Q: What does r²SCAN give for a Ga atom (bonded to 5 O; 3.51 Å from the defect) at an O vacancy holding two H (charge 0; as two H on metals; the missing O was bonded to 3 In and 1 Zn; nearest metals In at 2.1 Å, In at 2.3 Å, Zn at 2.3 Å, In at 2.4 Å and Zn at 2.9 Å) in am-InGaZnO4 (remark: not checked against measurements; a learned potential made the glass; includes a lasting rearrangement of the glass; with the core hole its sign may differ)?
A: The initial-state Ga 1s core-level shift (CLS) from the mean Ga binding energy in the defect-free film is -0.14 eV and the Ga 1s binding energy shift in the initial-state approximation, relative to the same atom without the defect is -0.05 eV.